Calculated properties

PET-OMat-S (machine-learned potential) predicts that ZrTi3Te12 (space group Cm) (remark: doubtful: it includes the strain energy of another functional's geometry) has an energy of mixing from ZrTe3 and TiTe3 in the P21/m structure of 7.610 meV/atom.